First-principles data

Compound  Space group  System  Method  Remark  Result
Al5 Co1 Ti3 W1  No. 99  -  PET-OMat-S (machine-learned potential)  -  E_f -0.33 eV atom⁻¹
Ca1 I3 In1  No. 160  -  HSE06 hybrid DFT  -  computed band-gap energy 4.14 eV
La1 Pd1 Si2  No. 63  biaxial ε_∥ = +0.75%, (001) plane  HISS+SOC  -  E_strained − E_unstrained 1.208 meV atom⁻¹; average in-plane stress (σ_xx + σ_yy)/2 (tensile > 0) 1.377 GPa
Hf11Ru  Immm  -3.6% biaxial strain in the (010) plane  MACE-MPA-0 (machine-learned potential)  -  mean atomic volume 21.0 A^3/atom
Co1 Ir3  No. 44  magnetic moments in a 120° spiral  GGA-PBEsol  -  magnetization M 0.00 μB per atom
Ag3 Ir2 Sc3  No. 189  -  SevenNet-l3i5 (machine-learned potential)  -  mean atomic volume 18.9 A^3/atom
Al1 O6 Ru1 Sr2  No. 225  biaxial ε_∥ = +2%, (001) plane  rSCAN  not the ground state  magnetization M 0.30 μB per atom
C₂H₆Hg  No. 14  under 1.5 GPa pressure  rev-vdW-DF2  -  computed band-gap energy 3.83 eV